Calculated properties

At the MACE-MPA-0 (machine-learned potential) level, rhombohedral Mg2LaNbO6 in R3, No. 146 (remark: without LO-TO splitting) shows a top optical phonon of 662 cm-1.
At the PET-MAD-S 1.6 (machine-learned potential) level, tetragonal Y2LuGaN in P4/mmm, No. 123 (remark: without LO-TO splitting) shows a top optical phonon of 414 cm-1.
According to MEAM (force field), CsCl-type NiMn (remark: without LO-TO splitting) has a top optical phonon of 311 cm-1.
At the r²SCAN level, orthorhombic Mg3SSe2 in Immm, No. 71 (at 2.5 GPa) (remark: without LO-TO splitting) shows a top optical phonon of 277 cm-1.